Calculated properties

Task: estimate the r²SCAN+rVV10 result for Zn3Mg2CuLi4Rb5TeS9 in P1, No. 1.
Answer: formation energy -1.31 eV per atom

Q: What does r²SCAN+rVV10 give for Mo4O11 in R-3m, No. 166?
A: The formation energy is -2.08 eV per atom.
Experimentally, Mo4O11 (mP60, P21/c) has a formation enthalpy of -2834 kJ/mol (single crystal, 298.15 K, derived from peritectic phase equilibrium).

Q: What does HSEsol give for AlMg13Te7Se7 in R3, No. 146?
A: The formation energy is -1.11 eV per atom.

Q: What does r²SCAN give for Cu2Ta4O11 in P-1?
A: The formation energy is -2.58 eV per atom.

Q: What does r²SCAN give for W8Ti2CsSi20N40 in Pm, No. 6?
A: The formation energy is -1.14 eV per atom.

Q: What does r²SCAN+rVV10 give for Nb2CSe2 in P-3c1, No. 165?
A: The formation energy is -0.92 eV per atom.

Task: estimate the r²SCAN result for W2Ta2KN5 in P-6m2, No. 187.
Answer: formation energy -0.87 eV per atom

Task: estimate the r²SCAN result for AlSc in P4mm, No. 99.
Answer: formation energy -0.42 eV per atom

Q: What does r²SCAN give for TaV26N27 in P-6m2?
A: The formation energy is -1.35 eV per atom.

Q: What does r²SCAN give for TaTi2O3 in P-62m, No. 189?
A: The formation energy is -2.49 eV per atom.

Task: estimate the r²SCAN+U+rVV10 result for CaMn2Si4O12 in P-1.
Answer: formation energy -2.82 eV per atom

Q: What does r²SCAN+rVV10 give for RuNa4H6 in P4/mnc, No. 128?
A: The formation energy is -0.33 eV per atom.